Calculated properties

We ran r²SCAN on a 2D sheet of Sn$_{2}$PtS$_{3}$Se$_{3}$ (remark: doubtful) and found that its EA is 4.7 eV. When SrMn2As2 (P-3m1) (+1% biaxial strain in the (0001) plane) is calculated with PBEsol (remark: not the ground state), the relative change in the (0001) interplanar spacing is -0.554 %. We ran PET-MAD-S 1.6 (machine-learned potential) on rhombohedral Sb$_{3}$GaAs$_{4}$ (R3m) and found that its E$_{f}$ is 0.0 eV/atom. We ran PW91 on Ag (elemental silver) (remark: doubtful) and found that its density of electronic states g(E) within roughly 0.2 eV on either side of the Fermi level is 0.275 states/eV per atom.